First-principles data

compound, space group, system, functional, remark, result
α-quartz silica, "P3_221, #154", "N(O)–Cu(i) center, charge +2, spin 1, about C1 symmetry, nucleus: O with 2 Si at 1.63 to 1.67 Å, 3.46 Å from the atom with the most spin", DD-PBE0 on HSE06 geometries, "the sign means little, as η is near 1", e²qQ/h for ¹⁷O -4.85 MHz
baddeleyite-type hafnia, -, "Mn(Hf) defect, charge -2, spin 5/2, about C1 symmetry, nucleus: O with 3 Hf at 2.08 to 2.20 Å and 1 Mn at 2.34 Å, 2.34 Å from the atom with the most spin", r²SCAN on HSE06 geometries, -, e²qQ/h for ¹⁷O 0.48 MHz; Voronoi spin population of the atom 0.040 electrons